Computed values

With HSE, we obtain for TiTa2W3 in P4/mmm (remark: doubtful: it includes the strain energy of another functional's geometry) an E_f of 0.01 eV atom⁻¹.

Experiment gives InVO4 (phase not stated) a density of 4.61 g/cm³ (crystalline phase). Calculations on tetragonal InVO4 in I4_1/a, #88 with GGA-PBEsol yield a lattice constant a of 4.896 Å, a lattice constant c of 10.91 Å, a calculated density of 5.833 g cm⁻³ and an average nearest-neighbor distance of 1.812 Å.

Calculations on BaSrCa2P2O in I4mm (+0.5% uniaxial strain along [001]) with GGA-PBEsol (remark: without LO-TO splitting) yield a top zone-centre optical mode of 386 cm⁻¹.

Calculations on cubic Cr3W5 in Im-3m, #229 with GGA-PBEsol yield an E_f of 0.07 eV atom⁻¹.

With GGA-PBEsol, we obtain for monoclinic Pt2Cu3 in C2/m, #12 (remark: without LO-TO splitting) a top zone-centre optical mode of 220 cm⁻¹.

Calculations on monoclinic Ca2Cd3Se4Te in Cm, #8 (uniaxial strain ε = +0.75% along [100]) with HSE yield a computed band gap of 1.36 eV.

With rVV10, we obtain for InTaO4 in C2/m a computed minimum direct energy gap of 3.881 eV.

With HSE12, we obtain for tetragonal Pd6FeCoAg4 in I4/mmm, #139 (remark: not the ground state) a near-Fermi-level density of states (DOS, window half-width ≈ 0.4 eV) of 0.278 states/eV per atom, a spin polarization P close to the Fermi level of -25.61 % and a max. atomic spin moment ms of 3.872 μB.